Mn4CN (space group Fdd2) by DFT-HSE06 (remark: doubtful) -> average volume per atom 12.0 Å3/atom